{"compound": "tetragonal intermetallic TaFePd6 (201)", "space_group": "P4/mmm, #123", "method": "r²SCAN", "E_vac − E_F [eV]": 4.93}
{"compound": "orthorhombic intermetallic Sc5Sn (621)", "space_group": "Cmcm, #63", "method": "r²SCAN", "E_vac − E_F [eV]": 3.46}
{"compound": "cubic intermetallic ZrRh2Cd (100)", "space_group": "Fm-3m, #225", "method": "r²SCAN", "E_vac − E_F [eV]": 3.86}
{"compound": "hexagonal magnesium niobium nitride MgNbN2 (10-14)", "space_group": "P6_3/mmc, #194", "method": "r²SCAN", "E_vac − E_F [eV]": 3.49}
{"compound": "orthorhombic tantalum nickel phosphide TaNiP2 (011)", "space_group": "Pnma, #62", "system": "treated as non-magnetic", "method": "r²SCAN", "E_vac − E_F [eV]": 5.29}
{"compound": "orthorhombic intermetallic Ni2Ir (011)", "space_group": "Immm, #71", "method": "r²SCAN+rVV10", "E_vac − E_F [eV]": 4.97}
{"compound": "AlB2-type ZrB2", "space_group": "P6/mmm", "system": "(10-11) surface", "method": "r²SCAN+rVV10", "E_vac − E_F [eV]": 4.17, "expt.": "ZrB2 (P6/mmm): work function 3.67 eV (extrapolated to 0 K; increases linearly with temperature, thermionic emission)"}
{"compound": "monoclinic manganese silicide Mn5Si (010)", "space_group": "C2/m, #12", "method": "r²SCAN", "E_vac − E_F [eV]": 4.31}